Computed values

Within r2SCAN with semicore states, an O atom (bonded to 1 Ga and 3 Zn at 1.86 to 2.36 Å) in a-InGaZnO (In:Ga:Zn = 1:1:4) (defect-free quenched configuration #4) (remark: such values missed their lab check; a learned potential made the glass) is found to have a nuclear quadrupole coupling constant C_Q of ¹⁷O of 2.63 MHz.
Within HSE06-D3(BJ)//r2SCAN+rVV10, the reaction HfCp2Me2 → Hf(C5H5)2Me* + Me* (HfCp2Me2 = bis(cyclopentadienyl)dimethylhafnium) on amorphous Al₂O₃ surface with an OH density of 7.2 nm⁻² (A = 1.11 nm² per cell) (remark: not checked against measurements; one patch of a glass that a learned potential made; other bonds change too; the slab has a lower form) is found to have a reaction energy from the separated reactants to the adsorbed products, with the surface annealed of -1.62 eV.
Within DFT-r2SCAN, Ag at the Σ5 (310)[001] symmetric tilt grain boundary in fcc Cu (number of solute atoms per unit GB area = 1.24 nm⁻²) (remark: this method missed its lab check) is found to have a solute segregation energy from its most stable site in bulk Cu to the most favourable segregation site (negative for exothermic segregation) of -0.79 eV.
Within RPBE//rev-vdW-DF2, an adlayer of CH3O on Si-terminated IrSi(011) (axes b < a < c) (1.57 nm² cell) (remark: not checked against measurements) is found to have an average formation energy per adsorbate at a coverage of 0.6 nm⁻², relative to gas-phase CH₄, H₂O and H₂ of 0.35 eV, an average formation energy per adsorbate at a coverage of 2.5 nm⁻², relative to gas-phase CH₄, H₂O and H₂ of 0.37 eV, an average formation energy per adsorbate at a coverage of 3.8 nm⁻², relative to gas-phase CH₄, H₂O and H₂ of 0.38 eV and an average formation energy per adsorbate at a coverage of 5.1 nm⁻², relative to gas-phase CH₄, H₂O and H₂ of 0.40 eV.
Within DFT-HSE06, the Va_Si-F_C associate in 4H-SiC (4H polytype, charge +2, spin 3/2, on the hexagonal site of Si and the quasi-cubic site of C, about Cs symmetry, nucleus: Si with 4 C at 1.85 to 1.90 Å, 1.85 Å from the atom with the most spin, mean of 2 alike, the lower in isotropic coupling's size of 2 such) (remark: a state with opposed spins is lower; not HSE06's ground state; the isotropic part lacks core polarization) is found to have a ²⁹Si principal hyperfine coupling constant (smallest in magnitude) of 10.9 MHz, a ²⁹Si principal hyperfine coupling constant (intermediate in magnitude) of 11.0 MHz and a largest-magnitude principal component of A(²⁹Si) of 11.3 MHz.
Within r2SCAN on r2SCAN+rVV10 geometries, a surface Ti atom (bonded to H and 8 Si; level with the adsorbate-free surface's top heavy atom) beside reacted SiHMe3 (split into C3H9Si (on Si and Ti) and H (on Si and Ti)) on clean C54 TiSi₂(001) surface (coverage = 0.64/nm2) (remark: the thin slab distorts; the surface is metastable, as it has a lower form; other products may be lower) is found to have a net Bader charge of the titanium atom in the ground state of 1.24 e and an atoms-in-molecules (AIM) charge on Ti with the core vacancy present and its charge counted of 0.84 e.
Within RPBE, diffusion of the Si vacancy along the coincidence interface of B20 CoSi(001) with Ti(0001) (CSL-type match of 6:15 surface cells, in-plane rotation 0°, Ti strain 3.4% and -0.5%) (remark: the same calculation in r2SCAN missed its lab check; an idealized interface; metastable, as the host can rebuild around the defect; not relaxed in its magnetic state; the interface was relaxed in a higher electronic state) is found to have a defect formation energy at the boundary minus that of the same defect in bulk CoSi of -0.67 eV.
Within DFT-r2SCAN, the C_N-B_Si associate in beta-Si₃N₄ (minimum-energy configuration at every charge state) (remark: not checked against measurements) is found to have a lowest eigenvalue of the elastic dipole tensor in charge state 0 (positive for lattice expansion) of -23.6 eV, a P2 (q = 0), elastic dipole tensor eigenvalue with P1 ≤ P2 ≤ P3 (positive for expansion) of -2.0 eV and a largest principal value of the elastic dipole tensor in charge state 0 (positive for lattice expansion) of -0.7 eV.
Within HSE06 ΔSCF on r2SCAN+rVV10 geometries, a surface O atom (bonded to 3 Zr, and to Zr of the adsorbate; 0.9 Å below the adsorbate-free surface's top heavy atom) beside the adsorbed product of the step O-H* + Zr(NEtMe)4 → O-Zr(NEtMe)3* + HNEtMe on monoclinic ZrO₂(1̄11) hydroxylated to 4.5 bridged OH groups/nm² (coverage = 0.75/nm2) (remark: its lab check passed, but had no case like this; the product may have lower forms) is found to have an O 1s core-electron binding energy (CEBE) from the adsorbate-free substrate's vacuum level on a scale anchored to one measured line of 534.53 eV and an O 1s relative binding energy (substrate line set to zero) of -0.10 eV.
Within DFT-PBEsol, wurtzite ZnO co-doped with Na (25% of cation sites) and Ga (25% of cation sites) (zero pressure, single Zn₂₄Na₁₂Ga₁₂O₄₈ SQS realization, uniform (no nucleation or domain walls) switching through the layered hexagonal structure) (remark: the same calculation in r2SCAN+rVV10 missed its lab check; real films switch at far lower fields) is found to have an ideal coercive field from the steepest point of the switching energy profile, forward of 13.9 MV/cm and an intrinsic coercive field for backward switching, from the steepest slope of the energy path of 13.5 MV/cm.
near-interface V_O, amorphous HfO₂ on 1L WSe₂ (3.2 Å into the amorphous HfO2 from interface 1, total charge +1, reaction: H in the O vacancy → the vacancy + H on a nearby anion) was studied in HSE06+D3(BJ) (remark: one path at one site in one model; not checked against measurements), where its energy barrier from the initial state to the transition state equals 2.00 eV, its reverse barrier equals 0.12 eV and its energy change of the reaction (products minus reactants) equals 1.88 eV.
Within DFT-HSE06, V on Ga's site in zinc-blende GaP [F-43m] (neutral, 2 unpaired electrons) (remark: from a small supercell, whose images affect the defect strongly) is found to have a V-P bond length (4 nearest P atoms) of 2.38 Å and a V–P bond-stretching force constant (4 nearest P neighbours) of 7.8 eV/Å².